Computed values

Task: estimate the DFT-LDA result for TiMo4 (space group I4/m).
Answer: near-Fermi-level density of states (DOS, window half-width ≈ 0.2 eV) 0.619 states/eV per atom

Task: estimate the GGA-PBE result for the (11-20) surface of ZrMoN2 (space group P-6m2) (4.5 Å film).
Answer: near-Fermi-level density of states (DOS, window half-width ≈ 0.2 eV) 0.604 states/eV per atom

Q: What does GGA-PBEsol give for the (10-11) surface of NiFe (space group R-3m) (8.5 Å film)?
A: The near-Fermi-level density of states (DOS, window half-width ≈ 0.2 eV) is 1.030 states/eV per atom, the spin polarization near the Fermi level is -59.06 % and the largest atomic spin magnetic moment is 2.766 μ_B.

Task: estimate the DFT-LDA result for the (0 1 0) surface of NiSi (nickel monosilicide) (space group #59) (t_film = 16.4 Å).
Answer: near-Fermi-level density of states (DOS, window half-width ≈ 0.2 eV) 0.303 states/eV per atom

Task: estimate the PW91 result for TiS (titanium monosulfide) (space group #187) (remark: doubtful).
Answer: near-Fermi-level density of states (DOS, window half-width ≈ 0.2 eV) 0.187 states/eV per atom

Q: What does r²SCAN give for the (110) surface of MnCo3 (space group Pmmm) (8.1 Å film)?
A: The near-Fermi-level density of states (DOS, window half-width ≈ 0.2 eV) is 0.787 states/eV per atom, the spin polarization near the Fermi level is -61.21 % and the largest atomic spin magnetic moment is 3.882 μ_B.

Task: estimate the r2SCAN+D3(BJ) result for the (1 0 0) surface of D023 zirconium trialuminide (space group #139) (t_film = 10.0 Å).
Answer: near-Fermi-level density of states (DOS, window half-width ≈ 0.2 eV) 0.384 states/eV per atom

Q: What does RPBE give for the (0001) surface of hcp Ag (space group P63/mmc) (9.4 Å film)?
A: The near-Fermi-level density of states (DOS, window half-width ≈ 0.2 eV) is 0.291 states/eV per atom.

Task: estimate the DFT-LDA result for Sc2AlAs3 (space group Immm).
Answer: near-Fermi-level density of states (DOS, window half-width ≈ 0.2 eV) 0.180 states/eV per atom

Task: estimate the GGA-PBEsol result for a film, in (111) orientation, of Ag₃Zn (thickness ≈ 9 Å) (remark: doubtful).
Answer: near-Fermi-level density of states (DOS, window half-width ≈ 0.2 eV) 0.341 states/eV per atom

Task: estimate the GGA-PBE result for the (101̄0) surface of VMoN₂ (space group #164) (t_film = 9.6 Å).
Answer: near-Fermi-level density of states (DOS, window half-width ≈ 0.2 eV) 0.490 states/eV per atom

Task: estimate the GGA-PBEsol result for the (100) surface of NbNi3 (space group Pmmn) (6.3 Å film).
Answer: near-Fermi-level density of states (DOS, window half-width ≈ 0.2 eV) 0.502 states/eV per atom

Task: estimate the GGA-PBEsol result for Ta2Nb2C3 (space group R3m).
Answer: near-Fermi-level density of states (DOS, window half-width ≈ 0.2 eV) 0.332 states/eV per atom, polycrystalline shear modulus in the Voigt-Reuss-Hill approximation 152.6 GPa, Young's modulus (Voigt–Reuss–Hill average) 388.1 GPa, elastic modulus C11 521.6 GPa, elastic modulus C12 165.2 GPa and elastic modulus C13 166.4 GPa

Q: What does GGA-PBE give for the (11-20) surface of V2CO (space group R-3m) (4.4 Å film)?
A: The near-Fermi-level density of states (DOS, window half-width ≈ 0.2 eV) is 0.846 states/eV per atom.

Q: What does GGA-PBEsol give for the (11-20) surface of Au2CuSn3 (space group R-3c) (7.4 Å film) (remark: doubtful)?
A: The near-Fermi-level density of states (DOS, window half-width ≈ 0.2 eV) is 0.582 states/eV per atom.

Task: estimate the r²SCAN result for the (112̄0) surface of AgInTe₂ (silver indium telluride) (space group #166) (t_film = 6.3 Å).
Answer: near-Fermi-level density of states (DOS, window half-width ≈ 0.2 eV) 0.477 states/eV per atom

Task: estimate the GGA-PBEsol result for the (1 0 0) surface of CrFe₄ (space group #12) (t_film = 11.4 Å).
Answer: near-Fermi-level density of states (DOS, window half-width ≈ 0.2 eV) 0.951 states/eV per atom, spin polarization near the Fermi level 6.63 % and largest atomic spin magnetic moment 2.473 μ_B

Task: estimate the r2SCAN+SOC result for the (1 0 1) surface of Na₂Au (space group #140) (t_film = 4.3 Å).
Answer: near-Fermi-level density of states (DOS, window half-width ≈ 0.2 eV) 0.278 states/eV per atom

Task: estimate the RPBE result for the (1 0 0) surface of WMo₃N₂ (space group #44) (t_film = 6.3 Å) (remark: doubtful).
Answer: near-Fermi-level density of states (DOS, window half-width ≈ 0.2 eV) 0.657 states/eV per atom

Task: estimate the DFT-LDA result for a 2D slab of NbSSe (space group #186) (layer number N = 1).
Answer: near-Fermi-level density of states (DOS, window half-width ≈ 0.2 eV) 0.908 states/eV per atom

Task: estimate the DFT-LDA result for the (0 0 1) surface of ZrSi₂ (zirconium disilicide) (space group #63) (t_film = 9.1 Å) (remark: doubtful).
Answer: near-Fermi-level density of states (DOS, window half-width ≈ 0.2 eV) 0.326 states/eV per atom

Q: What does GGA-PBE give for the (0 1 0) surface of AgCuAl (space group #44) (t_film = 7.9 Å)?
A: The near-Fermi-level density of states (DOS, window half-width ≈ 0.2 eV) is 0.301 states/eV per atom.

Task: estimate the GGA-PBE result for the (11-20) surface of TiAl (space group P-6m2) (7.1 Å film).
Answer: near-Fermi-level density of states (DOS, window half-width ≈ 0.2 eV) 0.897 states/eV per atom

Task: estimate the GGA-PBE result for InAlCTe (space group #160).
Answer: near-Fermi-level density of states (DOS, window half-width ≈ 0.2 eV) 0.271 states/eV per atom and Fermi velocity averaged over the Fermi surface 7.274 10⁵ m/s